Computed values

* monoclinic hafnia [P2$_1$/c], oxygen-site vacancy paired with a niobium-for-hafnium substitution, charge -2, spin 1/2, on the O site with 4 Hf at a mean 2.20 Å, about C1 symmetry, nucleus: Nb with 6 O at 2.08 to 2.36 Å, part of the defect and with the most spin: DD-PBE0 on HSE06 geometries (remark: transition-metal guests' couplings missed their lab check; the orbital term is left out, and may be large) anisotropic hyperfine constant b of ⁹³Nb (A∥ = a + 2b) -70.7 MHz
* monoclinic zirconium dioxide, niobium-for-zirconium substitution paired with a nitrogen-for-oxygen substitution, charge -1, spin 1/2, on the O site with 4 Zr at a mean 2.21 Å, about C1 symmetry, nucleus: Nb with 6 O at 2.03 to 2.28 Å and 1 N at 2.04 Å, part of the defect and with the most spin: HSE06 (remark: transition-metal guests' couplings missed their lab check; the orbital term is left out, and may be large) anisotropic hyperfine constant b of ⁹³Nb (A∥ = a + 2b) -95.1 MHz